Simulation summary

At the r2SCAN+rVV10 level, PH3 adsorbed on hydroxylated monoclinic HfO2(-111), with 2.3 terminal OH, 2.3 bridging OH and 2.3 H2O per nm² (coverage 0.76 per nm², intact) shows a shortest bond from adsorbate P to surface Hf of 2.87 Å and a largest change in P-H bond length on adsorption of -0.010 Å.